First-principles data

[r²SCAN] RhIn₂ (101) (I4/mcm, no. 140), 8.6-Å-thick slab: workfunction = 4.4 eV
[optPBE-vdW] Pb₃S₂Se (100) (Immm, no. 71), 6.3-Å-thick slab: workfunction = 4.5 eV
[HSE] Rh₈Ni (110) (I4/mmm, no. 139), 16.9-Å-thick slab: workfunction = 5.2 eV
[r²SCAN] Hf₂PtS₃Se₃, P_Se (site 1 of 3) in a sheet, substitution level 1/9 (remark: doubtful): workfunction = 6.0 eV
[DFT-LDA] La₃Ni₇Cu₂ (100) (C2/m, no. 12), 12.3-Å-thick slab: workfunction = 3.6 eV
[DFT-LDA] Hf3TiBi4 (Pmmn), sheet, 1 layer: workfunction = 4.6 eV
[HSE] Ba₃Ag₅ (010) (Cmcm, no. 63), 11.6-Å-thick slab: workfunction = 2.1 eV
[r²SCAN] ordered Zr₀.₆Ti₀.₄N (110) (I4/mmm, no. 139), 8.9-Å-thick slab: workfunction = 2.1 eV
[HSE] TiTaMoAl (P4mm), (110) surface, 4.6 Å film: workfunction = 5.0 eV
[GGA-PBEsol] NbMoSe₄, Vac_Nb⁰ in a sheet, simulation box of 36 atoms: workfunction = 5.4 eV
[DFT-LDA] VNiGe (P21/m), (010) surface, 4.0 Å film: workfunction = 4.8 eV
[r²SCAN] Au₂Sn₂Sb (010) (Cmc2₁, no. 36), 6.3-Å-thick slab: workfunction = 4.4 eV
[r²SCAN] BaPtBi (112̄0) (P6₃/mmc, no. 194), 4.7-Å-thick slab: workfunction = 3.5 eV
[HSE03] Ti3Ag (P4/nmm), (100) surface, 7.2 Å film (remark: doubtful: the cells may differ in a second way, such as a distortion that only some of them made, so their differences needn't come from the stated change): workfunction = 3.5 eV
[r²SCAN] GdRu2B2 (Fddd), (010) surface, 4.4 Å film: workfunction = 3.9 eV
[GAM] Au2Zn3 (P-3m1), (10-10) surface, 11.1 Å film: workfunction = 4.3 eV